Calculated properties

crystal & case & method & number of excess majority-spin electrons at a distance of 0.25 Å & number of excess majority-spin electrons at a distance of 0.3 Å & number of excess majority-spin electrons at a distance of 0.35 Å & number of excess majority-spin electrons at a distance of 0.4 Å & number of excess majority-spin electrons at a distance of 0.45 Å & number of excess majority-spin electrons at a distance of 0.5 Å \\
\hline
two-atom system of uncharged Cu and Rb in free space & lowest electronic state found, spin-unrestricted & scalar-relativistic r2SCAN & 0.00 & 2 & 2 & 2 & 2 & 2 \\